Formula  Space group  System  Theory  Remark  Result  lab value
CdI2-type Se2Sn  -  +2% biaxial strain in (0001), no Poisson relaxation  r²SCAN  -  calculated smallest direct gap 0.858 eV  unstrained Se2Sn (CdI2 type (C6), P-3m1): smallest direct gap 1.62 eV (direct transition, optical absorption)
CuPt-ordered AlAs2Ga  -  -  AM05  -  shear modulus (Hill average) 41.93 GPa; Young's modulus (Hill average) 104.8 GPa; Poisson's ratio (Hill average) 0.249; Vickers hardness (empirical estimate) 6.332 GPa; longitudinal speed of sound in a polycrystal 5.333 km/s  -
Cd5Hg3Te8  Pm  ordered Pm structure with 54% unlike-atom pairs  LDA  -  energy relative to the Pm order with 33% unlike pairs 0.864 meV/atom  -
NSc3Y  Pm-3m  -  LDA  without LO-TO splitting  highest zone-center phonon frequency 334 cm-1  -